DFT results

DD-RSH-CAM gives Cu at an interstitial site in α-aluminum oxide (remark: a further charge may be stable; a lower state may be missing; the carriers may be the host's own; this method missed its lab check) a highest stable charge of 3 e and a lowest stable charge of -1 e.

PBEsol ΔSCF on r2SCAN+rVV10 geometries gives a Cl atom (bonded to In of the surface; accepting an H bond from O) of reacted SiMe3Cl (split into C3H9Si (on O) and Cl (on In)) on amorphous InGaZnO4 with 6.9 OH per nm² (coverage 0.86 per nm²) (remark: not checked against measurements; one small patch, and a learned potential made the glass; the surface is metastable, as it has a lower form; other products may be lower) a core-level Cl 2p3/2 binding-energy shift (relative to Cl bonded to Si in gaseous SiMe3Cl) of -1.78 eV.

RPBE predicts that H2 on p(2×1)-O/Mo(110), 0.5 ML O in threefold hollows (adsorbed without dissociation, 0.89/nm²) (remark: not checked against measurements) has an adsorption energy (negative if bound) of 0.19 eV.

PBEsol + Kubo-Greenwood predicts that randomly distributed substitutional Al on W sites in tungsten (space group #229) (concentration of 12.0 per 100 host sites, no thermal vibrations, isotropic average) (remark: not checked against measurements; spin-orbit coupling, which is left out, would probably raise it) has a residual resistivity of 108 μΩ cm and a residual resistivity per defect concentration of 9.0 μΩ cm per % of sites.

DFT (r2SCAN) predicts that a Ba–N defect pair (Ba_Hf–N_O) in baddeleyite-type hafnia (charge +2, at a 3-fold site of O, C1 symmetry, local vibrational mode: the highest of 2, mainly a stretch of O-N) (remark: its lab check passed, but had no case like this) has an isotope shift of the harmonic wavenumber (¹⁵N in place of ¹⁴N at the defect's N) of -22.8 cm-1 and an isotope shift of the harmonic wavenumber (¹⁸O in place of ¹⁶O at an O 1.34 Å from the defect's N) of -18.2 cm-1.

DFT (r2SCAN) gives a substitutional fluorine impurity (F_O) in amorphous In-Ga-Zn-O of composition In:Ga:Zn = 5:1:3 (O site, originally CN = 4 with r(Zn–O) = 1.91, 1.98 Å and r(In–O) = 2.29, 2.50 Å) (remark: a learned potential made the glass; not checked against measurements; one site in one model; includes a lasting rearrangement of the glass) a reaction energy of filling the O vacancy (negative if favourable) (from ½F2, charge 0 when empty and +1 when filled, Fermi level at the conduction band minimum) of -5.90 eV and a reaction energy of filling the O vacancy (negative if favourable) (from ½F2, charge +2 when empty and +1 when filled, Fermi level at the conduction band minimum) of -4.39 eV.

HSE06 on r2SCAN geometries predicts that an O atom (bonded to 4 In at 2.09 to 2.39 Å) in indium gallium oxide (amorphous, 3 In per 1 Ga) (defect-free, melt-quenched sample 1) (remark: such values missed their lab check; a learned potential made the glass) has a quadrupole coupling C_Q of ¹⁷O of 3.17 MHz.

a mean-field microkinetic model on rev-vdW-DF2 (worse than guessing on published processes) gives thermal ALD of Ru on Ru(0001) from Ru(EtCp)(dmpd), then O2 (doses: 10 Pa for 2 s then 100 Pa for 10 s, with 5 s purges, dmpd: 2,4-dimethylpentadienyl) (remark: this model missed its lab check; the model has no sink for the precursor's carbon, so any that stays limits growth; self-limited growth, with solid RuO2 favoured) a net Ru growth per cycle (300 °C) of 1.4 atoms/nm².

ωB97X-D3(BJ) gives gaseous ZnEt(NHtBu)⁻ (doublet, anion of: (tert-butylamido)(ethyl)zinc) (remark: the ion is at best metastable) a Zn-C distance (center to ligand) of 2.028 Å, a Zn-N distance of 1.918 Å and a C-Zn-N angle of 132 degrees.

scalar-relativistic ωB97M-V gives an isolated pair of neutral Ca and Sr atoms (lowest electronic state found, relative to the separate atoms) (remark: not checked against measurements) an interaction energy (1.2 Å apart) of 69.28 eV, an interaction energy (1.3 Å apart) of 49.28 eV, an interaction energy (1.4 Å apart) of 35.59 eV, an interaction energy (1.5 Å apart) of 25.91 eV, an interaction energy (1.6 Å apart) of 19.10 eV and an interaction energy (1.8 Å apart) of 10.77 eV.

optB88-vdW//PBE0-D3(BJ) predicts that the gas-phase reaction Al(CH3CH(CH2)CH3)2Br → AlH(CH3CH(CH2)CH3)Br + CH3C(CH2)CH3 (remark: the same calculation in ωB97M-V missed its lab check) has a reaction enthalpy at 298 K of 98.5 kJ/mol.

r2SCAN+rVV10 gives the etch step SF6(g) → 3 F (each on 1 Re) + SF3 (near the surface, with no covalent bond to it), where the SF3 is held as a cation (SF6 breaking its S-F bond) on clean Re(0001) (1.05 nm^2 surface supercell) (remark: not checked against measurements) an activation barrier (from the adsorbed state) of 0.23 eV, a transition-state energy (relative to the separated reactants) of -0.09 eV, a reverse barrier of 2.73 eV and an overall barrier (largest rise from any state to a later one) of 0.23 eV.

PBEsol on rescaled r2SCAN geometries predicts that P trapped at a vacancy in Ir (space group Fm-3m) (vacancies in equilibrium, under 1 bar each of PH3 and H2, if no compound forms) (remark: not checked against measurements) has a log10 of the solubility in P atoms per host atom (100 °C) of -9.7 and a log10 of the solubility in P atoms per host atom (400 °C) of -4.3.

r2SCAN+rVV10 predicts that the reaction Si-N + HF → Si-F + H-N of one molecule with one Si-N bond in amorphous Si2N2O (at one 1.75 Å bond picked for a low transition state, with the attacked Si bonded to 4 N, and the leaving N to 3 Si at angles of 115° and 154° to the bond) (remark: barely checked against measurements; a learned potential made the glass; probably about 0.2 eV too low, to judge by coupled cluster on molecules; the attacked bond doesn't fully break) has a transition-state energy (relative to the free gas and the empty glass) of -0.05 eV and an activation barrier (from the molecule's lowest state beside the bond) of 0.39 eV.

r2SCAN + T-matrix and Boltzmann transport predicts that substitutional As in carbon (space group #227) (charge state +1, free-carrier scattering neglected, defect concentration 1 × 10²⁰ cm⁻³) (remark: this method missed its lab check on dopants that give free carriers) has a reduction of the lattice thermal conductivity at 300 K of 75 % and an added thermal resistivity at 300 K of 1.3 m K/kW.

transition-state theory on HSE06-D3(BJ)//r2SCAN+rVV10 gives H2 adsorbed on amorphous SiO2 with 4.1 OH per nm², carrying the product of O-H* + Ru(dmpd)2 → O-Ru(dmpd)* + Hdmpd (1.45 nm² supercell, gas pressure 10 Pa) (remark: not checked against measurements; one patch of a glass that a learned potential made; the precursor's own reaction is doubtful; the slab has a lower form) a log10 of the equilibrium fractional coverage by the intact molecule, ignoring reactions (250 °C) of -5.7.